First-principles data

| compound | symmetry | theory | result |
|---|---|---|---|
| Nd4TaNb3O16 | P2 | DFT-r2SCAN | share of the positive part of the expansion at 300 K that modes with a negative Grüneisen parameter cancel, by r2SCAN 0.0 % |
| Li2SiF6 | P321 | DFT-r2SCAN | share of the positive part of the expansion at 300 K that modes with a negative Grüneisen parameter cancel, by r2SCAN 0.0 %; product of Young's modulus and the square of r2SCAN's mean linear expansion at 300 K 82.5 J/(m³ K²) |
| KNaTe | P4/nmm | r2SCAN+rVV10 | share of the positive part of the expansion at 300 K that modes with a negative Grüneisen parameter cancel, by r2SCAN 0.0 %; adiabatic warming under pressure at 300 K by r2SCAN with dispersion forces 22.1 K/GPa |
| KAgTe | P4/nmm | r2SCAN+rVV10 | share of the positive part of the expansion at 300 K that modes with a negative Grüneisen parameter cancel, by r2SCAN 0.0 % |
| NaAgTe | P4/nmm | r2SCAN+rVV10 | share of the positive part of the expansion at 300 K that modes with a negative Grüneisen parameter cancel, by r2SCAN 0.0 % |
| K$_{3}$BaSbTe | P-6m2 | r2SCAN+rVV10 | share of the positive part of the expansion at 300 K that modes with a negative Grüneisen parameter cancel, by r2SCAN 0.0 %; adiabatic warming under pressure at 300 K by r2SCAN with dispersion forces 26.3 K/GPa |